Sn6SiO8 (space group F-43m)
functional: DFT (r2SCAN)
NN Si–O separation: 1.65 angstrom
NN Sn–O separation: 2.08 angstrom

melilite-type Eu2MnO7Si2
functional: r2SCAN+U
NN Si–O separation: 1.60 angstrom
NN Mn–O separation: 2.03 angstrom
NN Eu–O separation: 2.55 angstrom